With optB88-vdW, we obtain for Ga₃Pt₂Sc₃ (P-62m) a density of states within about 0.2 eV of the Fermi level of 0.593 states/eV per atom.
With PET-OMAD-S (machine-learned potential), we obtain for Pd₃Se₂Tl₂ (R-3m) a bulk modulus of 62 GPa.
With r2SCAN, we obtain for a neutral Y interstitial (Yᵢ) in GaN₄ScY₂ (C2/m) (32-atom cell) a largest shift of a host atom of 2.259 Å.
Calculations on Li₃S₃SeV (R3m) with PBEsol (remark: doubtful) yield a hole mass (harmonic mean over directions) of 1.798 m_e.
With HSE06, we obtain for Ca₂Ga₃Ir₄Zn (P-4m2) an energy of formation of -0.57 eV/atom.
Calculations on LiRu₂Zn₃Zr₆ (I4mm) with r2SCAN yield an energy of formation of -0.35 eV/atom.
Calculations on the (010) facet of CsSbSn (C2/m) (8.9 Å film) with r2SCAN yield an ionization energy of 3.62 eV.
Calculations on Ge3N4 (P31c) with HSE06 yield an energy of formation of -0.09 eV/atom. In experiments on Ge3N4 (phase not stated), the formation enthalpy is -15.1 kcal/mol (298 K).
With HSE06, we obtain for a neutral missing Zr atom (VZr) (site 1 of 2) in TiZnZr₄ (Cmmm) (36-atom cell, from the pure elements) (remark: doubtful: it includes the strain energy of another functional's geometry) a defect formation energy of 2.33 eV.
With PBEsol+DMFT, we obtain for GeNiRh₂ (Fm-3m) a largest lasting moment of a d shell in the paramagnet of 0.607 μB and a largest instantaneous moment of a d shell of 1.188 μB.
Calculations on the (100) facet of Al₂Ga₂Mn₃ (C2/m) (4.0 Å film) with r2SCAN yield a mean distance to the nearest neighbour of 2.589 Å, a distance between the film's outermost nuclei of 3.227 Å and a shortest distance between two atoms of 2.529 Å.
With PBEsol, we obtain for As₂GaIn₂P (Pm) a longitudinal speed of sound in a polycrystal of 4.440 km/s, a transverse speed of sound in a polycrystal of 2.443 km/s and an elastic Debye temperature of 276.0 K.
Calculations on a neutral H interstitial in Ca2Rh3Ni (R-3m) (24-atom cell) with vdW-DF yield a density of states within about 0.4 eV of the Fermi level of 0.862 states/eV per atom.
Calculations on the (10-10) surface of Y4Zn3Al (R-3m) (7.2 Å film) with PBEsol yield a surface energy of 1.35 J/m2.
With r2SCAN, we obtain for Sc substituting for Sr (ScSr) in cubic perovskite cesium strontium trifluoride (1 in 8) a substitution energy of 1.89 eV.
Calculations on the (001) facet of Au₃Y (Pmmn) (10.2 Å film) with MVS yield a density of states within about 0.2 eV of the Fermi level of 0.458 states/eV per atom.
With PBEsol, we obtain for Sc2HfZr3Al6 (Imm2) a volume of 18.7 Å³/atom.
Calculations on a neutral missing W atom (VW) (next to 3 Se and 3 Te) in SSe₂TeW₂ (P3m1) (24-atom cell) with HSE06+D3(BJ) (remark: doubtful) yield a net spin moment of the cell of 0.000 μB.
Calculations on Ag substituting for Cu (AgCu) in CuPd₄ (I4/mmm) (1 in 5) with r2SCAN yield a lattice constant a of 2.742 Å, a lattice constant c of 19.28 Å, a mean distance from the doped site to its 12 nearest neighbours of 2.722 Å and a change in volume per atom of 1.686 %.
Calculations on Mn substituting for Ru in LaYRu4 (F-43m) (1 in 16) with N12 (remark: doubtful) yield a net spin moment of the cell of 3.181 μB.
Calculations on the (010) facet of ordered Mg₀.₂Cd₀.₈Se (Cm) (4.3 Å film) with HSE12s yield a theoretical smallest direct gap of 3.003 eV.
Calculations on Al substituting for Si (AlSi) in CuSiY (P6₃/mmc) (1 in 8) with r²SCAN+SOC yield a density of states within about 0.4 eV of the Fermi level of 0.406 states/eV per atom.
Calculations on the (110) facet of caesium hexafluoroplatinate(IV) (Fm-3m) (9.5 Å film) with vdW-DF-C09 yield an ionization energy of 6.48 eV.
Calculations on the (11-20) facet of Al₂MoN₂Zr₃ (P3m1) (4.8 Å film) with r2SCAN yield a mean distance to the nearest neighbour of 2.264 Å, a distance between the film's outermost nuclei of 3.306 Å and a shortest distance between two atoms of 2.018 Å.
With rev-vdW-DF2, we obtain for Ga substituting for Pt (GaPt) in CrPd₆Pt (P4/mmm) (1 in 4) (remark: doubtful: it includes the strain energy of another functional's geometry) a substitution energy of -1.66 eV.
With PBEsol, we obtain for a (11-20)-oriented slab of AgNiPt₂ (about 8 Å thick, with Zn for the outermost Ag) a net moment of 0.30 μB/atom.
Calculations on the (110) facet of Al₂Ni₂PtRu (P4mm) (5.9 Å film) with HSE06 yield a theoretical band gap of 0.00 eV.
Calculations on Au₂InSb (Pm) with r2SCAN yield a lattice constant a of 4.126 Å, a lattice constant b of 3.936 Å and a lattice constant c of 5.611 Å.
With SOGGA, we obtain for a neutral missing Cd atom (VCd) in CdHg₂Ti (P4/mmm) (32-atom cell) a density of states within about 0.4 eV of the Fermi level of 0.852 states/eV per atom, a spin polarisation near the Fermi level of 0.01 %, a net spin moment of the cell of 8.411 μB and a largest spin moment on one atom of 0.825 μB.
With PBEsol, we obtain for the neutral H interstitial (Hᵢ) in Al₃As₄Ga₂Sb (Imm2) (30-atom cell, from the pure elements) a defect formation energy of 1.60 eV.
With LDA, we obtain for a neutral Ti vacancy in orthorhombic TiNiSi (Pnma) (24-atom cell) a density of states within about 0.4 eV of the Fermi level of 0.703 states/eV per atom.
With MS-B86bl, we obtain for Ga substituting for Si in Zr2MoSi2 (P4/mbm) (1 in 12) a density of states within about 0.4 eV of the Fermi level of 0.383 states/eV per atom.